DFT results

monoclinic P21/c Hf0.75Zr0.25O2 with 6.25% cation-site Ca doping and 3.12% of O sites vacant for charge compensation, stress-free, one quasi-random Hf23Zr7Ca2O62 cell by r²SCAN (remark: not checked against measurements) → mean optical dielectric constant 4.49
B–O bond cleavage in B(OH)2-OSi(OH)3 (a borosilicate glass cluster model) by H3PO4 in aqueous solution, 6 further explicit waters, etchant at 1 mol/L, an alternative to the lowest path found, associative path by LC-ωPBE-D3(BJ)/SMD//B3LYP-D4 (remark: this method missed its lab check) → free energy of activation ΔG_act (25 °C, max. rise from reactants or any prior minimum) 63.0 kJ/mol
amorphous In-Zn mixed oxide with a molar In-to-Zn ratio of 1:2, O atom (bonded to 1 In and 3 Zn; 4.00 Å from the defect) at an O vacancy with one H 4.2 Å away (charge -1; as H on metal; the missing O was bonded to 2 In and 2 Zn; the metals nearest to the vacant site are In at 1.6 Å, Zn at 2.0 Å, Zn at 2.5 Å, In at 3.1 Å and Zn at 3.3 Å) by r²SCAN (remark: such values missed their lab check; a learned potential made the glass; it may ionize in a larger cell; metals trap two of the electrons, and in HSE06 such forms are almost never as stable as charge +1) → ¹⁷O quadrupolar coupling constant C_Q -0.93 MHz, quadrupolar asymmetry 0.55
isolated W adatom on Ru(0001) with 25% Au in the top layer by r²SCAN+rVV10 (remark: the slab's magnetism may be an artefact; the added element's arrangement is assumed) → energy change on exchange with a surface atom -1.391 eV
(10-10) surface of AlN with one OH group on each outermost aluminum atom and one hydrogen atom on each outermost nitrogen atom, reaction O-H* + AlMe3 → O-AlMe2* + CH4 (first ligand exchange), 0.93 nm² cell by HSE06-D3(BJ)//r²SCAN+rVV10 → vacuum-referenced LUMO level of the slab after the step and desorption of any gaseous product -2.18 eV
first transition state in the aqueous cleavage of the Ga-N bond of Ga(OH)2(H2O)-NHGa(OH)2(H2O) (a cluster model of GaN) by NH2OH (by its O), 3 further explicit waters, etchant at 1 mol/L, a path on which the metal first binds the new group; at this point: Ga-O forms by B3LYP-D4/C-PCM → absolute value of the imaginary frequency 83 1/cm
adsorbate-free Al(111), band of the symmetric N-C stretch of CH3 bonded to N (mixed with the rock of CH3 bonded to N; one mode per cell) at the reacting site after the step SiMe3(NMe2) → SiMe3* + NMe2*, 1.1 nm² cell by r²SCAN+rVV10 (remark: the product may have lower forms) → average bond length for the stretching mode 1.448 Å, bond-parallel Cartesian force constant k_∥ between the two bonded atoms 20.3 eV/Å², proportion of the band due to the named motion 73 %
IrSi (Pnma), Cl trapped at a vacancy of Ir by RPBE on rescaled r²SCAN geometries (remark: not checked against measurements; the small cell strains the interstitial, raising its energy) → log10 of the vacancy-to-host-atom ratio at which half of the chlorine is trapped at 100 °C -43.4, log10 of the vacancy-to-host-atom ratio at which half of the chlorine is trapped at 400 °C -24.0, log10 of the vacancy-to-host-atom ratio at which half of the chlorine is trapped at 800 °C -15.1
single Co adatom on α-cristobalite SiO2(101) with 2.4 OSiMe3 and 2.4 OH per nm², unreacted with the surface by rev-vdW-DF2 (remark: the same calculation in r2SCAN+rVV10 missed its lab check; may include a change of the surface itself; an atom lies within the surface) → binding energy relative to the free atom (positive = bound) 0.58 eV
amorphous In-Ga oxide (In:Ga = 2:1), O atom (bonded to 3 In; 3.85 Å from the defect) at interstitial H (charge -1; as a hydroxyl; nearest metals Ga at 2.4 Å, In at 2.6 Å, Ga at 2.8 Å, In at 3.0 Å and In at 3.1 Å) by HSE06 on r²SCAN geometries (remark: such values missed their lab check; a learned potential made the glass; metals trap two of the electrons, and in HSE06 such forms are almost never as stable as charge +1) → ¹⁷O quadrupolar coupling constant C_Q 5.75 MHz
migration of Ag atoms through the bulk rhodium lattice by r²SCAN (remark: this method missed its lab check) → relative energy of substitutional Ag, referenced to the most stable Ag state there 0.00 eV, excess energy of the Ag_Rh–V_Rh defect complex over the most favorable Ag state there 1.62 eV
N diffusion along the coincidence interface of Cu(111) with N-terminated TiN(111), matched at 4:3 surface cells, rotated by 30°, TiN strained by -2.4% and -2.4% by PBEsol (remark: the same calculation in r2SCAN missed its lab check; an idealized interface) → activation energy for migration of interstitial N along [-101] 1.03 eV, activation energy for migration of interstitial N along [1-21] 1.03 eV